Computed values

Task: estimate the SevenNet-l3i5 (machine-learned potential) result for Ag₃Co₄ (I4/mmm, #139).
Answer: G_VRH 41.16 GPa, isotropic Young's modulus in the Voigt–Reuss–Hill (VRH) scheme 112.7 GPa, C11 212.5 GPa, C12 89.35 GPa, C13 125.8 GPa and C33 191.8 GPa

Task: estimate the HSE06 result for PZr (P6₃/mmc, #194).
Answer: average DOS within approximately ±0.2 eV of the Fermi level 0.463 states/eV per atom and average band velocity magnitude at E_F 4.952 10⁵ m/s

Task: estimate the MACE-MPA-0 (machine-learned potential) result for Al₄Cu₂Ti (R3̄m, #166).
Answer: K_0 114 GPa

Task: estimate the LDA result for Sc4AsTe4 (I4/m) (remark: doubtful: it includes the strain energy of another functional's geometry).
Answer: formation energy from the elements -1.21 eV atom⁻¹